Calculated properties

[r²SCAN+rVV10] alpha-Sb₂Te₃, B_Te defect, 6c Wyckoff site, 3 Sb neighbors, mean distance 3.00 Å: Bader charge of the B atom (defect charge -1) = -0.11 e, Bader charge of the B atom (defect charge -3) = -0.17 e
[r²SCAN+rVV10] Bi₃SbTe₆ in R3̄m, #166, B_Te defect, ordered-alloy cell, site 3a, Bi coordination number 6, mean interatomic distance to these Bi atoms 3.26 Å: Bader charge of the B atom (defect charge +5) = -0.05 e, Bader charge of the B atom (defect charge -3) = -0.88 e
[r²SCAN+rVV10] rock-salt PbSe in Fm3̄m, #225, B_Pb defect: Bader charge of the B atom (defect charge +1) = 0.91 e
[r²SCAN+rVV10] adsorbate-free InP(001) in the 2×4 mixed-dimer structure, neutral B atom on In's site, cell cross-section 2.77 nm² parallel to the surface (remark: includes a rearrangement of the surface): Bader charge of the B atom (in the second atomic layer (a fourfold site next to one cation)) = 0.44 e